When a Br atom (in Br2Ti; bonded to Ti; one of 2 alike) of the adsorbed product of the step O-H* + O-TiBr3* → (O)2TiBr2* + HBr (earlier: TiBr4 binds at O-H and loses Br as HBr) on am-SiO₂ with a surface OH concentration of 4.1 per nm² (coverage 0.69 per nm²) is calculated with HSE06 ΔSCF on r²SCAN+rVV10 geometries (remark: its lab check passed, but had no case like this; one small patch, and a learned potential made the glass; the surface is metastable, as it has a lower form; the product may have lower forms), the core-level Br 3d5/2 binding energy (from the vacuum level of the adsorbate-free surface, calibrated to one measured line) is 75.25 eV. When a Br atom (bonded to Al of the surface; accepting an H bond from O) of reacted HBr (split into Br (on Al) and H (on O)) on Al₂O₃(11̄02) (α phase, hydroxylated, terminal OH: 4.1 nm⁻², bridging OH: 4.1 nm⁻²) (coverage 0.82 per nm²) is calculated with PBEsol ΔSCF on r²SCAN+rVV10 geometries (remark: its lab check passed, but had no case like this; other products may be lower), the core-level Br 3d5/2 binding energy (from the vacuum level of the adsorbate-free surface, calibrated to one measured line) is 73.73 eV. We ran RPBE ΔSCF on r²SCAN+rVV10 geometries on a Br atom (bonded to 3 Ir of the surface; Br-surface Ir 2.60 to 2.62 Å) of reacted SiBr4 (split into Br2Si (on Ir and O) and 2 × Br (on Ir)) on 0.25 ML O(fcc)/Ir(111)-(2×2) (coverage 0.98 per nm²) (remark: its lab check passed, but had no case like this; other products may be lower) and found that its core-level Br 3d5/2 binding energy (from the Fermi level, calibrated to one measured line) is 69.13 eV. We ran r²SCAN ΔSCF on r²SCAN+rVV10 geometries on a Br atom (bonded to Ti of the surface; one of 2 alike) of reacted SiBr4 (split into Br2Si (on Si and Ti) and 2 × Br (on Ti)) on bare C54-TiSi2(001) (coverage 0.64 per nm²) (remark: its lab check passed, but had no case like this; the thin slab distorts; the surface is metastable, as it has a lower form; other products may be lower) and found that its core-level Br 3d5/2 binding energy (from the Fermi level, calibrated to one measured line) is 68.33 eV. When a Br atom (bonded to Al of the surface; accepting an H bond from F) of reacted HBr (split into Br (on Al) and H (on F)) on AlN(0001), with three F for every four top Al atoms (coverage 1.00 per nm²) is calculated with r²SCAN ΔSCF on r²SCAN+rVV10 geometries (remark: its lab check passed, but had no case like this; the slab has an unscreened polarization field; the slab's own field lowers the top's lines by roughly 0.55 eV against the substrate's; other products may be lower), the core-level Br 3d5/2 binding energy (from the vacuum level of the adsorbate-free surface, calibrated to one measured line) is 75.86 eV. When a Br atom (bonded to Ti of the surface) of reacted SiBr4 (split into Br3Si (on Ti) and Br (on Ti)) on bare TiN(100) (coverage 0.86 per nm²) is calculated with RPBE ΔSCF on r²SCAN+rVV10 geometries (remark: its lab check passed, but had no case like this; other products may be lower), the core-level Br 3d5/2 binding energy (from the Fermi level, calibrated to one measured line) is 68.35 eV. When a Br atom (in Br3Si; bonded to Si) of reacted SiBr4 (split into Br3Si (on Hf and O) and Br (on Hf)) on hydroxyl-covered monoclinic HfO₂(1̄11) with OH densities of 2.3 nm⁻² (terminal) and 2.3 nm⁻² (bridging) (coverage 0.76 per nm²) is calculated with r²SCAN ΔSCF on r²SCAN+rVV10 geometries (remark: its lab check passed, but had no case like this; other products may be lower), the core-level Br 3d5/2 binding energy (from the vacuum level of the adsorbate-free surface, calibrated to one measured line) is 73.88 eV.